Task: estimate the PET-OMat-S (machine-learned potential) result for MgAuPtAl [F-43m].
Answer: formation energy -0.70 eV per atom

Q: What does WC give for AgNiP [F-43m]?
A: The formation energy is 0.12 eV per atom.

Task: estimate the PET-OMat-S (machine-learned potential) result for MgScZnNi [F-43m].
Answer: formation energy -0.30 eV per atom

Q: What does rSCAN give for KCl3 [R-3m]?
A: The formation energy is -1.13 eV per atom.

Task: estimate the DFT-r2SCAN result for TaNi2Si2 [I4/mmm].
Answer: formation energy -0.51 eV per atom

Q: What does BEEF-vdW give for Rh5Ni [P4/mmm]?
A: The formation energy is 0.02 eV per atom.

Task: estimate the PET-OMat-S+D3(BJ) (machine-learned potential) result for B7N5P2 [I-4m2].
Answer: formation energy -0.70 eV per atom

Q: What does DFT-HSE06 give for ordered In0.8Al0.2P [Imm2] (remark: doubtful: it includes the strain energy of another functional's geometry)?
A: The formation energy is -0.40 eV per atom.

Q: What does PET-OMAD-S (machine-learned potential) give for YRuZn2 [I4/mmm]?
A: The formation energy is -0.27 eV per atom.

Q: What does RPA@r²SCAN give for LiNbRhGa [F-43m]?
A: The formation energy is -0.55 eV per atom.

Q: What does DFT-HSE06 give for RbNiH [Cmcm] (remark: doubtful: the cells may be in different spin or electronic states, so their differences needn't come from the stated change)?
A: The formation energy is -0.02 eV per atom.

Q: What does DFT-HSE06 give for Rb2KCl3 [P-3m1]?
A: The formation energy is -2.05 eV per atom.